{"compound": "Al", "space_group": "Fm-3m", "system": "H_i diffusion, quantum tunnelling not included", "method": "RPBE + harmonic transition-state theory on rescaled r2SCAN geometries and vibrations", "remark": "the same calculation in r2SCAN missed its lab check on activation energies", "log₁₀ D (D in m²/s) at 100 °C": -8.6, "log₁₀ D (D in m²/s) at 400 °C": -7.6, "log₁₀ D (D in m²/s) at 800 °C": -7.2, "effective activation energy of diffusivity, −k_B d(ln D)/d(1/T), at 400 °C [eV]": 0.16, "log₁₀[D₀/(m² s⁻¹)] at 400 °C": -6.4}
{"compound": "Ti2N", "space_group": "P42/mnm", "system": "O migration by the interstitial mechanism, in the fastest direction, along [001]", "method": "PBEsol + harmonic transition-state theory on rescaled r2SCAN geometries and vibrations", "remark": "not checked against measurements; one saddle of the network is mostly a move of host atoms, with an assumed prefactor", "log₁₀ D (D in m²/s) at 100 °C": -14.4, "log₁₀ D (D in m²/s) at 400 °C": -11.0, "log₁₀ D (D in m²/s) at 800 °C": -9.4, "effective activation energy of diffusivity, −k_B d(ln D)/d(1/T), at 400 °C [eV]": 0.56, "log₁₀[D₀/(m² s⁻¹)] at 400 °C": -6.8}
{"compound": "CuAl2", "space_group": "I4/mcm", "system": "F migration by the interstitial mechanism, in the fastest direction, along [001]", "method": "r2SCAN+rVV10 + harmonic transition-state theory on rescaled r2SCAN geometries and vibrations", "remark": "not checked against measurements", "log₁₀ D (D in m²/s) at 100 °C": -9.8, "log₁₀ D (D in m²/s) at 400 °C": -8.2, "log₁₀ D (D in m²/s) at 800 °C": -7.4, "effective activation energy of diffusivity, −k_B d(ln D)/d(1/T), at 400 °C [eV]": 0.27, "log₁₀[D₀/(m² s⁻¹)] at 400 °C": -6.1}
{"compound": "TiSi2", "space_group": "Cmcm", "system": "H_i diffusion, tunneling neglected, along the fastest direction [100]", "method": "r2SCAN + harmonic transition-state theory", "remark": "not checked against measurements; most of the impurity would be trapped at vacancies, so a measured diffusivity would be lower", "log₁₀ D (D in m²/s) at 100 °C": -9.7, "log₁₀ D (D in m²/s) at 400 °C": -8.1, "log₁₀ D (D in m²/s) at 800 °C": -7.4, "effective activation energy of diffusivity, −k_B d(ln D)/d(1/T), at 400 °C [eV]": 0.26, "log₁₀[D₀/(m² s⁻¹)] at 400 °C": -6.2}
{"compound": "Pt", "space_group": "Fm-3m", "system": "C migration by the interstitial mechanism", "method": "r2SCAN + harmonic transition-state theory", "remark": "this method missed its lab check on diffusivities; run without spin, though r2SCAN would give the crystal moments", "log₁₀ D (D in m²/s) at 100 °C": -21.7, "log₁₀ D (D in m²/s) at 400 °C": -14.8, "log₁₀ D (D in m²/s) at 800 °C": -11.6, "effective activation energy of diffusivity, −k_B d(ln D)/d(1/T), at 400 °C [eV]": 1.15, "log₁₀[D₀/(m² s⁻¹)] at 400 °C": -6.2}
{"compound": "an extra H atom in amorphous W2N", "system": "mean over cells, no tunneling", "method": "RPBE + harmonic transition-state theory on rescaled r2SCAN geometries and vibrations", "remark": "not checked against measurements; the glass itself settled at a site, which makes this unsure; for H in metallic glasses such barriers are mostly above the measured ones; a learned potential made the glass; may be off by several orders of magnitude", "log₁₀(D/m² s⁻¹) at 25 °C": -23.7, "log₁₀(D/m² s⁻¹) at 100 °C": -20.2, "log₁₀(D/m² s⁻¹) at 400 °C": -14.0}
{"compound": "Ti", "space_group": "P6_3/mmc", "system": "H_i diffusion, without tunneling correction, fastest direction, weak anisotropy", "method": "PBEsol + harmonic transition-state theory on rescaled r2SCAN geometries and vibrations", "remark": "the same calculation in r2SCAN missed its lab check on activation energies", "log₁₀ D (D in m²/s) at 100 °C": -13.9, "log₁₀ D (D in m²/s) at 400 °C": -10.4, "log₁₀ D (D in m²/s) at 800 °C": -8.8, "effective activation energy of diffusivity, −k_B d(ln D)/d(1/T), at 400 °C [eV]": 0.58, "log₁₀[D₀/(m² s⁻¹)] at 400 °C": -6.0}
{"compound": "Ta2N", "space_group": "P-31m", "system": "H migration by the interstitial mechanism, no tunneling, in the slowest direction, along [001]", "method": "r2SCAN + harmonic transition-state theory", "remark": "not checked against measurements; reaching this path from the most stable site may cost more", "log₁₀ D (D in m²/s) at 100 °C": -18.5, "log₁₀ D (D in m²/s) at 400 °C": -12.9, "log₁₀ D (D in m²/s) at 800 °C": -10.5, "effective activation energy of diffusivity, −k_B d(ln D)/d(1/T), at 400 °C [eV]": 0.91, "log₁₀[D₀/(m² s⁻¹)] at 400 °C": -6.2}
{"compound": "TiAl", "space_group": "P4/mmm", "system": "F_i diffusion, along the slowest direction, in the (001) plane", "method": "PBEsol + harmonic transition-state theory on rescaled r2SCAN geometries and vibrations", "remark": "not checked against measurements; run without spin, though r2SCAN would give the crystal moments", "log₁₀ D (D in m²/s) at 100 °C": -15.3, "log₁₀ D (D in m²/s) at 400 °C": -11.4, "log₁₀ D (D in m²/s) at 800 °C": -9.6, "effective activation energy of diffusivity, −k_B d(ln D)/d(1/T), at 400 °C [eV]": 0.65, "log₁₀[D₀/(m² s⁻¹)] at 400 °C": -6.5}
{"compound": "Mo3Al", "space_group": "Pm-3n", "system": "H_i diffusion, quantum tunnelling not included", "method": "PBEsol + harmonic transition-state theory on rescaled r2SCAN geometries and vibrations", "remark": "not checked against measurements", "log₁₀ D (D in m²/s) at 100 °C": -11.5, "log₁₀ D (D in m²/s) at 400 °C": -9.4, "log₁₀ D (D in m²/s) at 800 °C": -8.4, "effective activation energy of diffusivity, −k_B d(ln D)/d(1/T), at 400 °C [eV]": 0.35, "log₁₀[D₀/(m² s⁻¹)] at 400 °C": -6.8}
{"compound": "NiAl", "space_group": "Pm-3m", "system": "Ar migration by the interstitial mechanism", "method": "RPBE + harmonic transition-state theory on rescaled r2SCAN geometries and vibrations", "remark": "not checked against measurements; the small cell strains the interstitial, raising its energy; the small cell strains the saddle, raising its energy; most of the impurity would be trapped at vacancies, so a measured diffusivity would be lower", "log₁₀ D (D in m²/s) at 100 °C": -8.9, "log₁₀ D (D in m²/s) at 400 °C": -8.1, "log₁₀ D (D in m²/s) at 800 °C": -7.8, "effective activation energy of diffusivity, −k_B d(ln D)/d(1/T), at 400 °C [eV]": 0.13, "log₁₀[D₀/(m² s⁻¹)] at 400 °C": -7.2}
{"compound": "RuAl", "space_group": "Pm-3m", "system": "Ar migration by the interstitial mechanism", "method": "r2SCAN+rVV10 + harmonic transition-state theory on rescaled r2SCAN geometries and vibrations", "remark": "not checked against measurements; the small cell strains the interstitial, raising its energy; the small cell strains the saddle, raising its energy; the barrier differs much at the rougher settings that chose the path; rough, as the barrier is comparable to kT; most of the impurity would be trapped at vacancies, so a measured diffusivity would be lower", "log₁₀ D (D in m²/s) at 100 °C": -8.4, "log₁₀ D (D in m²/s) at 400 °C": -7.9, "log₁₀ D (D in m²/s) at 800 °C": -7.7, "effective activation energy of diffusivity, −k_B d(ln D)/d(1/T), at 400 °C [eV]": 0.09, "log₁₀[D₀/(m² s⁻¹)] at 400 °C": -7.3}
{"compound": "Ru2Al3", "space_group": "I4/mmm", "system": "Cl_i diffusion, along the fastest diffusion direction, in the (001) plane", "method": "r2SCAN + harmonic transition-state theory", "remark": "not checked against measurements; most of the impurity would be trapped at vacancies, so a measured diffusivity would be lower; reaching this path from the most stable site may cost more", "log₁₀ D (D in m²/s) at 100 °C": -30.0, "log₁₀ D (D in m²/s) at 400 °C": -19.5, "log₁₀ D (D in m²/s) at 800 °C": -14.6, "effective activation energy of diffusivity, −k_B d(ln D)/d(1/T), at 400 °C [eV]": 1.76, "log₁₀[D₀/(m² s⁻¹)] at 400 °C": -6.3}
{"compound": "TiSi", "space_group": "Pnma", "system": "N_i diffusion, slowest direction, parallel to [001]", "method": "r2SCAN+rVV10 + harmonic transition-state theory on rescaled r2SCAN geometries and vibrations", "remark": "not checked against measurements", "log₁₀ D (D in m²/s) at 100 °C": -27.1, "log₁₀ D (D in m²/s) at 400 °C": -17.9, "log₁₀ D (D in m²/s) at 800 °C": -13.6, "effective activation energy of diffusivity, −k_B d(ln D)/d(1/T), at 400 °C [eV]": 1.53, "log₁₀[D₀/(m² s⁻¹)] at 400 °C": -6.4}
{"compound": "TaN", "space_group": "P-62m", "system": "Cl_i diffusion, at rest Cl takes a site of N and pushes that atom out, in the slowest direction, nearly isotropic", "method": "RPBE + harmonic transition-state theory on rescaled r2SCAN geometries and vibrations", "remark": "not checked against measurements; the small cell strains the interstitial, raising its energy; the small cell strains the saddle, raising its energy; one saddle of the network is mostly a move of host atoms, with an assumed prefactor; a lower path may have been missed; most of the impurity would be trapped at vacancies, so a measured diffusivity would be lower", "log₁₀ D (D in m²/s) at 100 °C": -56.3, "log₁₀ D (D in m²/s) at 400 °C": -34.0, "log₁₀ D (D in m²/s) at 800 °C": -23.6, "effective activation energy of diffusivity, −k_B d(ln D)/d(1/T), at 400 °C [eV]": 3.71, "log₁₀[D₀/(m² s⁻¹)] at 400 °C": -6.2}
{"compound": "Re", "space_group": "P63/mmc", "system": "H migration by the interstitial mechanism, no tunneling, in the slowest direction, within the (001) plane", "method": "r2SCAN + harmonic transition-state theory", "remark": "this method missed its lab check on activation energies", "log₁₀ D (D in m²/s) at 100 °C": -16.9, "log₁₀ D (D in m²/s) at 400 °C": -12.1, "log₁₀ D (D in m²/s) at 800 °C": -9.9, "effective activation energy of diffusivity, −k_B d(ln D)/d(1/T), at 400 °C [eV]": 0.79, "log₁₀[D₀/(m² s⁻¹)] at 400 °C": -6.1}
{"compound": "RhAl", "space_group": "Pm-3m", "system": "B migration by the interstitial mechanism", "method": "r2SCAN+rVV10 + harmonic transition-state theory on rescaled r2SCAN geometries and vibrations", "remark": "not checked against measurements; most of the impurity would be trapped at vacancies, so a measured diffusivity would be lower", "log₁₀ D (D in m²/s) at 100 °C": -15.9, "log₁₀ D (D in m²/s) at 400 °C": -11.7, "log₁₀ D (D in m²/s) at 800 °C": -9.7, "effective activation energy of diffusivity, −k_B d(ln D)/d(1/T), at 400 °C [eV]": 0.71, "log₁₀[D₀/(m² s⁻¹)] at 400 °C": -6.4}
{"compound": "RhSi", "space_group": "Pnma", "system": "N_i diffusion, slowest direction, parallel to [100]", "method": "r2SCAN + harmonic transition-state theory", "remark": "not checked against measurements", "log₁₀ D (D in m²/s) at 100 °C": -29.1, "log₁₀ D (D in m²/s) at 400 °C": -18.9, "log₁₀ D (D in m²/s) at 800 °C": -14.1, "effective activation energy of diffusivity, −k_B d(ln D)/d(1/T), at 400 °C [eV]": 1.70, "log₁₀[D₀/(m² s⁻¹)] at 400 °C": -6.1}
{"compound": "excess oxygen atom in a-Ta4N", "system": "averaged over cells, tunneling neglected", "method": "PBEsol + harmonic transition-state theory on rescaled r2SCAN geometries and vibrations", "remark": "not checked against measurements; a most stable site has a host atom moved to another place, and a lower one may have been missed; for H in metallic glasses such barriers are mostly above the measured ones; a learned potential made the glass; may be off by several orders of magnitude", "log₁₀(D/m² s⁻¹) at 25 °C": -39.1, "log₁₀(D/m² s⁻¹) at 100 °C": -32.6, "log₁₀(D/m² s⁻¹) at 400 °C": -21.0}
{"compound": "excess hydrogen atom in a-Ti42Si8N50", "system": "averaged over cells, tunneling neglected", "method": "r2SCAN + harmonic transition-state theory", "remark": "not checked against measurements; the glass itself settled at a site, which makes this unsure; for H in metallic glasses such barriers are mostly above the measured ones; a learned potential made the glass; may be off by several orders of magnitude", "log₁₀(D/m² s⁻¹) at 25 °C": -37.4, "log₁₀(D/m² s⁻¹) at 100 °C": -31.1, "log₁₀(D/m² s⁻¹) at 400 °C": -20.0}
{"compound": "Pd", "space_group": "Fm-3m", "system": "C_i diffusion", "method": "r2SCAN + harmonic transition-state theory", "remark": "this method missed its lab check on diffusivities; run without spin, though r2SCAN would give the crystal moments", "log₁₀ D (D in m²/s) at 100 °C": -23.0, "log₁₀ D (D in m²/s) at 400 °C": -15.5, "log₁₀ D (D in m²/s) at 800 °C": -12.1, "effective activation energy of diffusivity, −k_B d(ln D)/d(1/T), at 400 °C [eV]": 1.24, "log₁₀[D₀/(m² s⁻¹)] at 400 °C": -6.2}
{"compound": "RuO2", "space_group": "P4_2/mnm", "system": "H_i diffusion, tunneling neglected, along the fastest direction [001]", "method": "r2SCAN + harmonic transition-state theory", "remark": "not checked against measurements; run without spin, though r2SCAN would give the crystal moments", "log₁₀ D (D in m²/s) at 100 °C": -16.6, "log₁₀ D (D in m²/s) at 400 °C": -11.9, "log₁₀ D (D in m²/s) at 800 °C": -9.6, "effective activation energy of diffusivity, −k_B d(ln D)/d(1/T), at 400 °C [eV]": 0.79, "log₁₀[D₀/(m² s⁻¹)] at 400 °C": -5.9}
{"compound": "Pd2Si", "space_group": "P-62m", "system": "N_i diffusion, along [001], the fastest diffusion direction", "method": "RPBE + harmonic transition-state theory on rescaled r2SCAN geometries and vibrations", "remark": "not checked against measurements; one saddle of the network is mostly a move of host atoms, with an assumed prefactor", "log₁₀ D (D in m²/s) at 100 °C": -21.0, "log₁₀ D (D in m²/s) at 400 °C": -14.7, "log₁₀ D (D in m²/s) at 800 °C": -11.8, "effective activation energy of diffusivity, −k_B d(ln D)/d(1/T), at 400 °C [eV]": 1.05, "log₁₀[D₀/(m² s⁻¹)] at 400 °C": -6.8}
{"compound": "Ru", "space_group": "P63/mmc", "system": "N migration by the interstitial mechanism, in the slowest direction, within the (001) plane", "method": "r2SCAN + harmonic transition-state theory", "remark": "this method missed its lab check on diffusivities", "log₁₀ D (D in m²/s) at 100 °C": -22.7, "log₁₀ D (D in m²/s) at 400 °C": -15.4, "log₁₀ D (D in m²/s) at 800 °C": -12.0, "effective activation energy of diffusivity, −k_B d(ln D)/d(1/T), at 400 °C [eV]": 1.21, "log₁₀[D₀/(m² s⁻¹)] at 400 °C": -6.3}